formula, space group, method, result
EuClF, Pnma, r2SCAN meta-GGA, E_f -3.46 eV/atom
CdMn4O5, I-4, PBE+U, calculated smallest direct gap 0.48 eV